We ran PET-OMat-S (machine-learned potential) on As3B2Ga in #44 (+1% biaxial strain in the (001) plane) and found that its softest optical mode frequency at q = 0 (negative if unstable) is 105.1 cm^-1. We ran PBEsol on AlGaP2 in #160 (+1.5% biaxial strain in the (0001) plane) and found that its softest optical mode frequency at q = 0 (negative if unstable) is 90.69 cm^-1. We ran SevenNet-0 (machine-learned potential) on zinc-blende indium phosphide in #216 (-4.5% biaxial strain in the (001) plane) and found that its softest optical mode frequency at q = 0 (negative if unstable) is 274.2 cm^-1. We ran PBE on NiSi2 (nickel disilicide) in #225 (at 12 GPa) and found that its softest optical mode frequency at q = 0 (negative if unstable) is 341.6 cm^-1. We ran PBEsol on InN3Y2 in #164 and found that its softest optical mode frequency at q = 0 (negative if unstable) is 95.28 cm^-1, its average electronic part of the relative permittivity is 9.154 and its polarization-averaged long-wavelength refractive index is 3.026. When In2O3 (indium oxide) in #164 is calculated with PBE, the softest optical mode frequency at q = 0 (negative if unstable) is 89.56 cm^-1. When hexagonal cadmium telluride (-3% biaxial strain in the (0001) plane) is calculated with PBE, the softest optical mode frequency at q = 0 (negative if unstable) is 26.19 cm^-1. We ran LDA on Ga2SeTe in #160 (-1.2% biaxial strain in the (0001) plane) and found that its softest optical mode frequency at q = 0 (negative if unstable) is 52.58 cm^-1. We ran r²SCAN on wurtzite indium bismuthide and found that its softest optical mode frequency at q = 0 (negative if unstable) is 20.73 cm^-1. We ran PBEsol on Ni2Th in #191 (on the lattice of ThCu2) and found that its softest optical mode frequency at q = 0 (negative if unstable) is 84.00 cm^-1. We ran SevenNet-0 (machine-learned potential) on AsCuPb in #131 and found that its softest optical mode frequency at q = 0 (negative if unstable) is -84.06 cm^-1. We ran CHGNet 0.3.0 (machine-learned potential) on MoNbO5 in #107 and found that its softest optical mode frequency at q = 0 (negative if unstable) is -144.6 cm^-1. When Cu2AuCl3 in P-3m1 is calculated with PBEsol, the softest optical mode frequency at q = 0 (negative if unstable) is -68.02 cm^-1. When AlGaInN3 in #156 is calculated with PET-OMat-S (machine-learned potential), the softest optical mode frequency at q = 0 (negative if unstable) is 96.26 cm^-1. When CdNaSb in #62 (-0.8% biaxial strain in the (001) plane) is calculated with PBEsol, the softest optical mode frequency at q = 0 (negative if unstable) is 34.77 cm^-1. We ran SevenNet-l3i5 (machine-learned potential) on AlBN2 in #160 (+1% biaxial strain in the (0001) plane) and found that its softest optical mode frequency at q = 0 (negative if unstable) is 279.9 cm^-1. When BiOSeTl in #123 is calculated with SevenNet-l3i5 (machine-learned potential), the softest optical mode frequency at q = 0 (negative if unstable) is -356.9 cm^-1. We ran PET-OMat-S (machine-learned potential) on TaP in P-6m2 (+2.4% biaxial strain in the (0001) plane, other dimensions held) and found that its softest optical mode frequency at q = 0 (negative if unstable) is 310.8 cm^-1. When GaTbZn2 in #225 is calculated with MACE-MPA-0 (machine-learned potential), the softest optical mode frequency at q = 0 (negative if unstable) is 127.6 cm^-1. We ran PET-MAD-S 1.6 (machine-learned potential) on CsK3Se6 in #8 and found that its softest optical mode frequency at q = 0 (negative if unstable) is 43.11 cm^-1. When TaTe4 in P4/mcc (-3.6% biaxial strain in the (001) plane, other dimensions held) is calculated with PBEsol, the softest optical mode frequency at q = 0 (negative if unstable) is -29.08 cm^-1. When AlInO3 in #8 is calculated with PBE, the softest optical mode frequency at q = 0 (negative if unstable) is 40.43 cm^-1, the average electronic part of the relative permittivity is 4.161 and the polarization-averaged long-wavelength refractive index is 2.040. We ran PET-OMAD-S+D3(BJ) (machine-learned potential) on Al4TeSe2S in P3m1 (+2.25% shear strain between [1-100] and [0001]) and found that its softest optical mode frequency at q = 0 (negative if unstable) is 13.00 cm^-1. When CsLiI2 in P-3m1 is calculated with PBE, the softest optical mode frequency at q = 0 (negative if unstable) is -57.85 cm^-1, the average electronic part of the relative permittivity is 3.397, the polarization-averaged long-wavelength refractive index is 1.843 and the Δn (ne − no) is 0.049.